Relaxed structures from a DFT study of CO adsorbed on Mo(110) precovered with 6.2 Br per nm²

They can include metastable forms and reference structures, such as a clean host or a free molecule. Learned potentials proposed many of the starting structures, and made any amorphous part.

A slab (Br7CMo64O), relaxed in rev-vdW-DF2 with the first 32 atoms held:
73
Lattice="10.9074 0 0 -3.6358 10.2836 0 0 0 22.5" pbc="T T F"
Mo 0 0 6
Mo 2.727 0 6
Mo 5.454 0 6
Mo 8.181 0 6
Mo -0.909 2.571 6
Mo 1.818 2.571 6
Mo 4.545 2.571 6
Mo 7.272 2.571 6
Mo -1.818 5.142 6
Mo 0.909 5.142 6
Mo 3.636 5.142 6
Mo 6.363 5.142 6
Mo -2.727 7.713 6
Mo 0 7.713 6
Mo 2.727 7.713 6
Mo 5.454 7.713 6
Mo 0.909 1.285 8.226
Mo 3.636 1.285 8.226
Mo 6.363 1.285 8.226
Mo 9.089 1.285 8.226
Mo 0 3.856 8.226
Mo 2.727 3.856 8.226
Mo 5.454 3.856 8.226
Mo 8.181 3.856 8.226
Mo -0.909 6.427 8.226
Mo 1.818 6.427 8.226
Mo 4.545 6.427 8.226
Mo 7.272 6.427 8.226
Mo -1.818 8.998 8.226
Mo 0.909 8.998 8.226
Mo 3.636 8.998 8.226
Mo 6.363 8.998 8.226
Mo 8.155 0 10.443
Mo 10.884 0.017 10.425
Mo -0.917 2.595 10.443
Mo -1.8 5.135 10.449
Mo 3.616 5.156 10.45
Mo 1.83 10.269 10.449
Mo 1.82 2.56 10.456
Mo 4.551 2.567 10.482
Mo 7.271 2.571 10.483
Mo 0.909 5.144 10.474
Mo 6.369 5.138 10.481
Mo -2.712 7.704 10.475
Mo -0.009 7.719 10.455
Mo 2.724 7.712 10.474
Mo 5.464 7.714 10.456
Mo -0.895 10.273 10.475
Mo 0.018 3.84 12.55
Mo 3.658 8.986 12.55
Mo -1.901 9.057 12.54
Mo 3.702 1.254 12.573
Mo 9.133 1.254 12.632
Mo 5.388 3.903 12.569
Mo 7.323 6.375 12.574
Mo 1.781 6.453 12.552
Mo 0.918 1.316 12.655
Mo 2.722 3.836 12.741
Mo -0.912 6.419 12.746
Mo 4.562 6.438 12.741
Mo 0.915 9.003 12.746
Mo 6.337 8.979 12.654
Mo 6.354 1.28 12.761
Mo 8.183 3.866 12.761
C 9.817 0.768 14.464
Br 2.454 1.974 14.774
Br 6.501 3.116 14.779
Br -1.031 4.596 14.806
Br 2.895 5.665 14.769
Br 6.228 7.311 14.774
Br -0.787 8.269 14.754
Br 2.594 9.723 14.806
O 10.092 0.571 15.589

A slab (Br7CMo64O), relaxed in rev-vdW-DF2 with the first 32 atoms held:
73
Lattice="10.9074 0 0 -3.6358 10.2836 0 0 0 22.5" pbc="T T F"
Mo 0 0 6
Mo 2.727 0 6
Mo 5.454 0 6
Mo 8.181 0 6
Mo -0.909 2.571 6
Mo 1.818 2.571 6
Mo 4.545 2.571 6
Mo 7.272 2.571 6
Mo -1.818 5.142 6
Mo 0.909 5.142 6
Mo 3.636 5.142 6
Mo 6.363 5.142 6
Mo -2.727 7.713 6
Mo 0 7.713 6
Mo 2.727 7.713 6
Mo 5.454 7.713 6
Mo 0.909 1.285 8.226
Mo 3.636 1.285 8.226
Mo 6.363 1.285 8.226
Mo 9.089 1.285 8.226
Mo 0 3.856 8.226
Mo 2.727 3.856 8.226
Mo 5.454 3.856 8.226
Mo 8.181 3.856 8.226
Mo -0.909 6.427 8.226
Mo 1.818 6.427 8.226
Mo 4.545 6.427 8.226
Mo 7.272 6.427 8.226
Mo -1.818 8.998 8.226
Mo 0.909 8.998 8.226
Mo 3.636 8.998 8.226
Mo 6.363 8.998 8.226
Mo 2.719 0.024 10.443
Mo 1.836 2.564 10.449
Mo -0.023 7.729 10.425
Mo 5.466 7.699 10.449
Mo 8.155 7.712 10.443
Mo -0.001 0.001 10.483
Mo -0.903 2.567 10.482
Mo 4.545 2.574 10.475
Mo 7.252 2.585 10.45
Mo -1.808 5.143 10.456
Mo 0.924 5.133 10.475
Mo 3.627 5.149 10.456
Mo 6.36 5.141 10.474
Mo 2.741 7.702 10.475
Mo 1.82 10.273 10.456
Mo 4.551 10.279 10.482
Mo 1.734 6.486 12.54
Mo 3.655 1.269 12.55
Mo 9.024 1.332 12.568
Mo 0.052 3.805 12.574
Mo 5.418 3.882 12.552
Mo 7.293 6.415 12.55
Mo -1.773 8.967 12.632
Mo 3.702 8.967 12.574
Mo 6.357 1.265 12.741
Mo 2.724 3.849 12.746
Mo 8.198 3.868 12.74
Mo -0.935 6.408 12.655
Mo 4.552 6.433 12.746
Mo 0.919 9.028 12.654
Mo 0.912 1.296 12.761
Mo 6.355 8.992 12.761
C -1.092 8.487 14.467
Br 10.138 0.545 14.778
Br 2.605 2.026 14.806
Br 6.532 3.094 14.77
Br -1.043 4.741 14.774
Br 2.849 5.698 14.754
Br 6.23 7.153 14.806
Br 2.454 9.686 14.774
O -0.818 8.294 15.593

A slab (Br7CMo64O), relaxed in rev-vdW-DF2 with the first 32 atoms held:
73
Lattice="10.9074 0 0 -3.6358 10.2836 0 0 0 22.5" pbc="T T F"
Mo 0 0 6
Mo 2.727 0 6
Mo 5.454 0 6
Mo 8.181 0 6
Mo -0.909 2.571 6
Mo 1.818 2.571 6
Mo 4.545 2.571 6
Mo 7.272 2.571 6
Mo -1.818 5.142 6
Mo 0.909 5.142 6
Mo 3.636 5.142 6
Mo 6.363 5.142 6
Mo -2.727 7.713 6
Mo 0 7.713 6
Mo 2.727 7.713 6
Mo 5.454 7.713 6
Mo 0.909 1.285 8.226
Mo 3.636 1.285 8.226
Mo 6.363 1.285 8.226
Mo 9.089 1.285 8.226
Mo 0 3.856 8.226
Mo 2.727 3.856 8.226
Mo 5.454 3.856 8.226
Mo 8.181 3.856 8.226
Mo -0.909 6.427 8.226
Mo 1.818 6.427 8.226
Mo 4.545 6.427 8.226
Mo 7.272 6.427 8.226
Mo -1.818 8.998 8.226
Mo 0.909 8.998 8.226
Mo 3.636 8.998 8.226
Mo 6.363 8.998 8.226
Mo 4.548 2.546 10.421
Mo 0.926 5.136 10.45
Mo -2.717 7.701 10.449
Mo 4.564 10.277 10.438
Mo 0 0.006 10.475
Mo 2.707 0.006 10.457
Mo 1.815 2.572 10.473
Mo 7.271 2.566 10.481
Mo 9.984 2.589 10.452
Mo 3.639 5.13 10.478
Mo 9.082 5.139 10.481
Mo 6.348 5.155 10.454
Mo 0.002 7.713 10.474
Mo 2.715 7.725 10.457
Mo 5.452 7.719 10.478
Mo 1.815 10.281 10.473
Mo 0.866 1.33 12.544
Mo -0.869 6.399 12.548
Mo 6.419 8.981 12.534
Mo 6.424 1.224 12.561
Mo 2.766 3.824 12.56
Mo 8.14 3.892 12.569
Mo 4.506 6.518 12.567
Mo 0.858 9.022 12.552
Mo 3.647 1.311 12.736
Mo 9.086 1.305 12.744
Mo -0.004 3.876 12.735
Mo 1.835 6.435 12.745
Mo 3.624 9.064 12.742
Mo 5.437 3.825 12.775
Mo 7.278 6.463 12.761
Mo -1.821 8.992 12.75
C 5.691 5.319 14.016
O 5.673 6.427 14.616
Br 1.956 0.541 14.771
Br 5.325 1.999 14.784
Br 9.259 3.12 14.796
Br 1.698 4.615 14.79
Br -1.939 7.121 14.811
Br 1.965 8.271 14.785
Br 5.337 9.752 14.775

A slab (Br7CMo64O), relaxed in rev-vdW-DF2 with the first 32 atoms held:
73
Lattice="10.9074 0 0 -3.6358 10.2836 0 0 0 22.5" pbc="T T F"
Mo 0 0 6
Mo 2.727 0 6
Mo 5.454 0 6
Mo 8.181 0 6
Mo -0.909 2.571 6
Mo 1.818 2.571 6
Mo 4.545 2.571 6
Mo 7.272 2.571 6
Mo -1.818 5.142 6
Mo 0.909 5.142 6
Mo 3.636 5.142 6
Mo 6.363 5.142 6
Mo -2.727 7.713 6
Mo 0 7.713 6
Mo 2.727 7.713 6
Mo 5.454 7.713 6
Mo 0.909 1.285 8.226
Mo 3.636 1.285 8.226
Mo 6.363 1.285 8.226
Mo 9.089 1.285 8.226
Mo 0 3.856 8.226
Mo 2.727 3.856 8.226
Mo 5.454 3.856 8.226
Mo 8.181 3.856 8.226
Mo -0.909 6.427 8.226
Mo 1.818 6.427 8.226
Mo 4.545 6.427 8.226
Mo 7.272 6.427 8.226
Mo -1.818 8.998 8.226
Mo 0.909 8.998 8.226
Mo 3.636 8.998 8.226
Mo 6.363 8.998 8.226
Mo 8.162 0.014 10.443
Mo 4.535 2.555 10.43
Mo 6.377 5.13 10.426
Mo 0.883 5.152 10.427
Mo 0.002 7.731 10.438
Mo -0.883 10.265 10.44
Mo 5.464 0.002 10.467
Mo -0.911 2.583 10.506
Mo 1.815 2.57 10.476
Mo 7.28 2.574 10.487
Mo -1.811 5.135 10.477
Mo 3.635 5.135 10.482
Mo -2.719 7.714 10.452
Mo 2.728 7.704 10.457
Mo 5.437 7.719 10.483
Mo 7.27 10.281 10.472
Mo 0.979 1.201 12.541
Mo 0.913 8.988 12.546
Mo 6.362 1.294 12.568
Mo 2.601 3.922 12.569
Mo -0.854 6.394 12.573
Mo 4.621 6.396 12.608
Mo 1.824 6.46 12.639
Mo 6.28 9.058 12.585
Mo 3.663 1.302 12.705
Mo 9.093 1.269 12.747
Mo 5.455 3.844 12.704
Mo 8.133 3.972 12.678
Mo 7.255 6.486 12.655
Mo -1.831 8.956 12.725
Mo 3.649 8.992 12.741
Mo 0.021 3.827 12.769
C 6.465 4.886 14.201
Br 3.82 3.106 14.722
Br 7.417 0.533 14.809
Br -0.065 1.864 14.788
Br -1.139 5.067 14.799
Br 3.289 7.139 14.768
Br 7.428 8.207 14.763
Br -0.162 9.749 14.775
O 6.565 5.057 15.387
